Calculated properties

Formula  Symmetry  System  Method  Remark  Result
GaN (gallium nitride)  -  interstitial Rh atom, charge -1, atom: Ga with 2 N at 1.87 to 1.91 Å and 1 Rh at 2.16 Å, 2.2 Å from the defect  r2SCAN meta-GGA  -  ground-state Bader charge of Ga 1.20 e; defect-induced change in the Bader charge on gallium -0.41 e
N-adsorbed Mo(211) (θ = 12.4 N/nm², initially adsorbate-free surface)  -  reaction 1/2 N2(g) → N(surface), 0.97 nm^2 surface supercell  r2SCAN+rVV10  this method missed its lab check; a rebuilt layer, which a real surface needn't reach; r2SCAN+rVV10's magnetism here may be an artefact  ΔE$_{r}$ averaged over coverage from 0 to this value -1.59 eV; mean ΔE$_{rxn}$ from 8.3 nm⁻² up to this coverage -1.38 eV
O vacancy near the interface of orthorhombic Hf$_{0.5}$Zr$_{0.5}$O$_{2}$(100) on amorphous SiO$_{2}$  -  1.8 Å into the amorphous SiO2 from interface 1, total charge 0, reaction: Si-Si + HF → Si-F + H-Si  r2SCAN meta-GGA  one path at one site in one model; an end point may not be fully relaxed; may include a change elsewhere in the stack; the path dips below its end; the products have a lower arrangement; not checked against measurements  relative energy of the final state (zero: separated neutral site and HF gas molecule) -0.57 eV
ordered In$_{0.5}$Al$_{0.5}$P  P$\bar{4}$m2  Si on the In site, each chemical potential set to the energy per atom of the pure element  HSE06 hybrid DFT  not checked against measurements  midgap formation energy 0.56 eV; thermodynamically stable charge state at E$_{F}$ = E$_{VBM}$ + E$_{g}$/2 1 e; defect formation energy ΔH$_{D}$,q (q = +1, E$_{F}$ = E$_{V}$) -0.57 eV; defect formation energy ΔH$_{D}$,q (q = 0, E$_{F}$ = E$_{V}$) 1.60 eV
the aqueous cleavage of the Y-O bond of Y(OH)F(H2O)-OY(OH)2(H2O) (a cluster model of Y2O3) by water  -  3 further explicit waters, in pure water, hydrolysis  B3LYP-D4/C-PCM  this method missed its lab check; the metal has fewer neighbors than in many solids, so may react far more easily than its film; the metal may hold too few waters; ωB97M-V's barriers on metals are below measured ones; forms with a further bridge, which can be much lower, were left out  free energy difference at 25 °C between the two points that fix the ωB97M-V barrier (upper minus lower) 37.1 kJ/mol
Si-doped cubic SrTiO$_{3}$ (Pm-3m) with 12.5% of the Ti sites substituted (2.1×10²¹ cm⁻³)  -  periodic dopants in the neutral charge state, lattice vectors of the r2SCAN-relaxed undoped host, spin-orbit effects omitted  TASK on r2SCAN geometries  not checked against measurements  ΔE$_{C}$ on doping, lowest sublevel of the split edge 0.025 eV; unfolding weight of the lowest-energy CBM sublevel 70 %; doping-induced shift of the second-lowest level of the split conduction band edge 0.309 eV; spectral weight of the second-lowest sublevel of the split CBM 22 %
amorphous In-Ga-Zn-O (In:Ga:Zn = 3:1:1)  -  O atom (bonded to 2 In, 1 Ga and 1 Zn; 2.73 Å from the defect) at an O vacancy with one H 3.6 Å away (charge -1; as H on metal; the missing O was bonded to 2 In and 1 Zn; the metals nearest to the vacant site are In at 1.6 Å, In at 2.1 Å, In at 2.2 Å, Zn at 2.6 Å and Zn at 3.1 Å)  r2SCAN meta-GGA  such values missed their lab check; a learned potential made the glass; it may ionize in a larger cell; metals trap two of the electrons, and in HSE06 such forms are almost never as stable as charge +1  ¹⁷O quadrupolar coupling constant C_Q -2.10 MHz; electric field gradient asymmetry parameter 0.72
Si  Fd-3m  Zn on Si's site at the Frank partial of interstitial type, Burgers vector 1/3⟨111⟩, line along ⟨110⟩, fault plane (111), core structure: 5/7 ring, with every atom fourfold, one defect per 15.4 Å of line  HSE06 on r2SCAN geometries  the same calculation in r2SCAN missed its lab check  defect–dislocation interaction energy at E$_{F}$ = E$_{g}$/2 above the VBM, attraction counted as positive, charge 0 at the core and -1 in bulk 2.13 eV; binding energy to the dislocation in charge state 0 (positive = attractive) 2.48 eV
Se-site-doped 2H-WSe$_{2}$ (P63/mmc) with an atomic ratio Br/(Se + Br) of 1% (3.2×10²⁰ cm⁻³)  -  bulk layered structure, periodically repeated neutral impurities, r2SCAN+rVV10 lattice of the pure host, spin-orbit coupling not included  r2SCAN on r2SCAN+rVV10 geometries  not checked against measurements  height of the conduction valley at 0.25 of the K-to-H distance above the conduction band minimum in the pristine host 0.255 eV; change on doping in the energy of the conduction valley at 0.25 of the way from K to H relative to the band edge 0.019 eV; depth of the K valence valley below the VBM, undoped host 0.225 eV; change in the K-point valence valley depth below the VBM due to doping -0.006 eV
hydroxylated α-cristobalite SiO$_{2}$(101) (single silanols, 4.9 OH/nm²)  -  reaction O-H* + SiH2(NMe2)2 → O-SiH2(NMe2)* + HNMe2 (first ligand exchange), slab area 1.63 nm² per cell  r2SCAN+rVV10  not checked against measurements  pre-reaction adsorption energy (negative = energetically favorable) -0.95 eV; ΔE from infinitely separated reactants to infinitely separated products for the best of the sites tested -1.05 eV
amorphous In-Ga-Zn-O (In:Ga:Zn = 1:4:1)  -  Ga atom (bonded to 4 O; 3.77 Å from the defect) at interstitial H (charge +1; as a hydroxyl; nearest metals Ga at 2.3 Å, Ga at 2.6 Å, In at 2.7 Å, Zn at 3.0 Å and Ga at 3.2 Å)  r2SCAN meta-GGA  such values missed their lab check; a learned potential made the glass  NQCC C_Q for Ga-71 15.9 MHz; electric field gradient asymmetry parameter 0.10
gaseous Ru(Me-amd)(CO)2  -  name: dicarbonyl(N,N'-dimethylacetamidinato)ruthenium  binary-encounter-Bethe (BEB) theory on G0W0 levels//ωB97X-D3(BJ)  not checked against measurements  total EI cross section (50 eV) 26.6 Å²; total EI cross section (70 eV) 28.4 Å²; total EI cross section (100 eV) 28.0 Å²; total EI cross section (200 eV) 22.7 Å²; total EI cross section (500 eV) 13.6 Å²; total EI cross section (1000 eV) 8.33 Å²